At the PBEsol level, KLiSeO4 (space group F-43m) shows a stiffness matrix element C11 of 30.44 GPa, a stiffness matrix element C12 of 37.25 GPa and a stiffness matrix element C44 of -75.44 GPa. At the PET-MAD-S 1.6 (machine-learned potential) level, In2TiF6 (space group C2/m, #12) shows a ΔH_f of -2.9 eV/atom. At the PET-OMAD-S (machine-learned potential) level, Y2ZrScP2 (space group Immm) shows a ΔH_f of -1.1 eV/atom. At the HSE06 level, CdBe5S4Te2 (space group P3m1, #156) shows an average electron effective mass of 0.48 m_0. At the rMS-RPBEl level, Au2AgZn (space group P4/mmm, #123) shows an atomic volume of 16 Å³ per atom. At the PBEsol level, MgGaAlSe2STe (space group P1, #1) shows a transverse acoustic velocity v_T in polycrystalline form of 2.133 km/s and a Debye temperature Θ_D from the average sound velocity of 239.6 K. At the r2SCAN level, Cs3Rb2CuSb2 (space group R-3m, #166) (strained +1.5% in shear between [0001] and [11-20]) (remark: without LO-TO splitting) shows a highest-frequency Γ mode without LO–TO splitting of 231 cm-1. According to HSE06, L12 Au3Cu (biaxial ε_∥ = +1%, (110) plane) has a strain energy of 1.067 meV atom⁻¹ and an average in-plane normal stress (+ tensile, − compressive) of 1.414 GPa. According to HSE06, LaCu2Al (space group R-3m, #166) has a Debye temperature Θ_D from the average sound velocity of 272.2 K. At the PET-MAD-S 1.6 (machine-learned potential) level, W3TiRh2 (space group Fmm2, #42) shows a polycrystalline shear modulus in the Voigt-Reuss-Hill approximation of 63.93 GPa, a Young's modulus E in the Hill approximation of 176.8 GPa, a Poisson's ratio from the Hill-averaged bulk and shear moduli of 0.383, a longitudinal wave velocity of the polycrystalline aggregate of 4.880 km/s, a transverse acoustic velocity v_T in polycrystalline form of 2.129 km/s and a Debye temperature Θ_D from the average sound velocity of 285.2 K. According to HSE06, ZnSbO2I (space group P21/m) (remark: doubtful: it relaxed to a cell whose proportions differ from the given one's by over 8%) has an atomic volume of 23 Å³ per atom. According to WC, AlAu (space group P-6m2, #187) (3:3 superlattice) has an atomic volume of 17 Å³ per atom. According to SevenNet-l3i5+D3(BJ) (machine-learned potential), Ca2HFCl2 (space group P-4m2, #115) has a lowest optical phonon frequency at Γ (imaginary shown as negative) of 135.1 cm-1. According to r2SCAN+rVV10, NiAl4Si (space group P4/mmm, #123) has a ΔH_f of -0.2 eV/atom. At the optB86b-vdW level, CdZn3SeS2Te (space group Cm, #8) (remark: doubtful: the gap is so narrow that the bands may be inverted) shows a harmonic average of the effective mass of holes over crystal directions of 0.238 m_0. At the PET-MAD-S 1.6 (machine-learned potential) level, NaAlSi (space group P-6m2, #187) shows a ΔH_f of -0.1 eV/atom.